Calculated properties

Compound  System  Method  Remark  Result
amorphous gallium zinc oxide with an atomic Ga:Zn ratio of 1:5  Zn atom (bonded to 3 O; 3.69 Å from the defect) at an O vacancy holding one H (charge -1; as H on metal; the missing O was bonded to 4 Zn; nearest metals Zn at 1.7 Å, Zn at 2.1 Å, Zn at 2.2 Å, Zn at 2.7 Å and Ga at 3.1 Å)  DFT (r2SCAN)  such values missed their lab check; a learned potential made the glass; it may ionize in a larger cell; metals trap two of the electrons, and in HSE06 such forms are almost never as stable as charge +1  electric quadrupole interaction constant C_Q(⁶⁷Zn) 47.6 MHz; asymmetry parameter η of the electric field gradient tensor 0.52
InGaZnO₄ (amorphous)  Zn atom (bonded to 5 O at 1.93 to 2.38 Å), defect-free quenched configuration #7  LAK on r2SCAN geometries  such values missed their lab check; a learned potential made the glass  electric quadrupole interaction constant C_Q(⁶⁷Zn) 22.0 MHz
amorphous In-Ga-Zn oxide (In:Ga:Zn = 4:2:3)  Zn atom (bonded to 4 O; 3.64 Å from the defect) at an O vacancy holding one H (charge -1; as H on metal; the missing O was bonded to 1 In, 1 Ga and 2 Zn; nearest metals In at 1.4 Å, In at 2.1 Å, In at 2.1 Å, Zn at 3.0 Å and Ga at 3.4 Å)  HSE06 on r2SCAN geometries  such values missed their lab check; a learned potential made the glass; metals trap two of the electrons, and in HSE06 such forms are almost never as stable as charge +1; the sign means little, as η is near 1  electric quadrupole interaction constant C_Q(⁶⁷Zn) 24.0 MHz
amorphous In-Ga-Zn oxide (In:Ga:Zn = 1:2:1)  Zn atom (bonded to 4 O at 1.96 to 2.06 Å), defect-free, quenched sample 2  r2SCAN with semicore states  such values missed their lab check; a learned potential made the glass  electric quadrupole interaction constant C_Q(⁶⁷Zn) 18.1 MHz
amorphous In-Ga-Zn oxide (In:Ga:Zn = 1:1:4)  Zn atom (bonded to 4 O; 3.72 Å from the defect) at interstitial H (charge +1; as a hydroxyl; nearest metals Ga at 2.4 Å, Zn at 2.6 Å, In at 2.6 Å, Ga at 3.1 Å and Ga at 3.5 Å)  LAK on r2SCAN geometries  such values missed their lab check; a learned potential made the glass; the sign means little, as η is near 1  electric quadrupole interaction constant C_Q(⁶⁷Zn) 22.8 MHz
amorphous indium zinc oxide with an atomic In:Zn ratio of 1:3  Zn atom (bonded to 5 O; to 4 O without the defect; 3.64 Å from the defect) at an O vacancy holding one H (charge +1; as H on metal; the missing O was bonded to 2 In and 2 Zn; nearest metals Zn at 1.8 Å, In at 2.2 Å, In at 2.4 Å, Zn at 2.6 Å and Zn at 3.0 Å)  HSE06 on r2SCAN geometries  such values missed their lab check; a learned potential made the glass  electric quadrupole interaction constant C_Q(⁶⁷Zn) -19.0 MHz
amorphous 2:1:1 indium-gallium-zinc oxide  Zn atom (bonded to 5 O at 1.93 to 2.45 Å), defect-free quenched configuration #4  DFT (r2SCAN)  such values missed their lab check; a learned potential made the glass  electric quadrupole interaction constant C_Q(⁶⁷Zn) -21.1 MHz; asymmetry parameter η of the electric field gradient tensor 0.54
amorphous In-Ga-Zn oxide (In:Ga:Zn = 1:1:2)  Zn atom (bonded to 4 O; 2.59 Å from the defect) at an O vacancy (charge 0; the missing O was bonded to 2 In and 2 Zn; nearest metals Zn at 1.7 Å, In at 1.8 Å, In at 2.5 Å, Zn at 2.6 Å and Zn at 3.5 Å)  LAK on r2SCAN geometries  such values missed their lab check; a learned potential made the glass  electric quadrupole interaction constant C_Q(⁶⁷Zn) 22.7 MHz
amorphous 1:3:6 indium-gallium-zinc oxide  Zn atom (bonded to 4 O at 1.97 to 2.02 Å), defect-free quenched configuration #2  LAK on r2SCAN geometries  such values missed their lab check; a learned potential made the glass  electric quadrupole interaction constant C_Q(⁶⁷Zn) 17.3 MHz
amorphous 5:1:3 indium-gallium-zinc oxide  Zn atom (bonded to 4 O at 1.89 to 2.00 Å), defect-free quenched configuration #1  r2SCAN with semicore states  such values missed their lab check; a learned potential made the glass  electric quadrupole interaction constant C_Q(⁶⁷Zn) 21.4 MHz
amorphous 1:3:2 indium-gallium-zinc oxide  Zn atom (bonded to 4 O; 3.38 Å from the defect) at interstitial H (charge -1; as a hydroxyl; nearest metals Ga at 2.4 Å, Zn at 2.6 Å, In at 2.9 Å, Zn at 3.0 Å and Zn at 3.0 Å)  DFT (r2SCAN)  such values missed their lab check; a learned potential made the glass; metals trap two of the electrons, and in HSE06 such forms are almost never as stable as charge +1; includes a lasting rearrangement of the glass  electric quadrupole interaction constant C_Q(⁶⁷Zn) 24.7 MHz; asymmetry parameter η of the electric field gradient tensor 0.42
amorphous indium zinc oxide with an atomic In:Zn ratio of 1:1  Zn atom (bonded to 4 O; 3.00 Å from the defect) at an O vacancy holding two H (charge +2; as one H on metal and a hydroxyl; the missing O was bonded to 4 In; nearest metals In at 1.9 Å, In at 2.2 Å, In at 2.3 Å, In at 2.3 Å and Zn at 3.5 Å)  HSE06 on r2SCAN geometries  such values missed their lab check; a learned potential made the glass  electric quadrupole interaction constant C_Q(⁶⁷Zn) 34.3 MHz
amorphous In-Ga-Zn oxide (In:Ga:Zn = 2:1:2)  Zn atom (bonded to 4 O at 1.93 to 2.05 Å), defect-free, quenched sample 1  LAK on r2SCAN geometries  such values missed their lab check; a learned potential made the glass  electric quadrupole interaction constant C_Q(⁶⁷Zn) -21.5 MHz
amorphous In-Ga-Zn oxide (In:Ga:Zn = 3:1:2)  Zn atom (bonded to 4 O at 1.94 to 1.99 Å), defect-free, quenched sample 4  r2SCAN with semicore states  such values missed their lab check; a learned potential made the glass  electric quadrupole interaction constant C_Q(⁶⁷Zn) 11.7 MHz
amorphous Ga-Zn oxide (Ga:Zn = 1:1)  Zn atom (bonded to 4 O; 2.59 Å from the defect) at interstitial H (charge -1; as a hydroxyl; nearest metals Zn at 2.5 Å, Ga at 2.6 Å, Zn at 2.6 Å, Zn at 2.6 Å and Zn at 2.6 Å)  LAK on r2SCAN geometries  such values missed their lab check; a learned potential made the glass; it may ionize in a larger cell; metals trap two of the electrons, and in HSE06 such forms are almost never as stable as charge +1; includes a lasting rearrangement of the glass  electric quadrupole interaction constant C_Q(⁶⁷Zn) -25.1 MHz
amorphous 3:1:1 indium-gallium-zinc oxide  Zn atom (bonded to 4 O; 2.77 Å from the defect) at an O vacancy (charge 0; the missing O was bonded to 1 In and 3 Zn; nearest metals In at 1.2 Å, Zn at 2.0 Å, Zn at 2.4 Å, Zn at 2.8 Å and Zn at 3.3 Å)  DFT (r2SCAN)  such values missed their lab check; a learned potential made the glass  electric quadrupole interaction constant C_Q(⁶⁷Zn) 26.6 MHz; asymmetry parameter η of the electric field gradient tensor 0.17